Computed values

r2SCAN meta-GGA gives In2Zr3ScN2 (space group P3m1) a volume per atom of 17 A^3/atom.
r2SCAN+rVV10 predicts that Pt2Pr3 (space group R-3) has a volume per atom of 27 A^3/atom.